chlorine-modified silicon (100) (starting surface: clean, p(2×2) asymmetric dimers, amount added: 13.5 atoms/nm²), recoil ejection of Cl from the surface, kick along the outward normal to the Cl atom, which has 1 Cl-Si bond to the surface and is outermost, 1.18 nm² cell at 0 K / HSE06 on r2SCAN geometries (remark: the same calculation in r2SCAN missed its lab check on differences between elements' cohesive energies) / unrelaxed removal energy of neutral Cl (all atoms fixed) 4.34 eV